DFT results

compound	space group	system	theory	mean density of states in a window of roughly ±0.4 eV centred on EF [states/eV per atom]
trigonal Ag-Cu-In compound Ag4CuIn	P3m1	neutral vacant In site, supercell of 24 atoms	MS0	0.309
orthorhombic NbMoSSe3	Pmm2	substitutional Te on the S site, site fraction 1/4	HSE06+D3(BJ)	0.276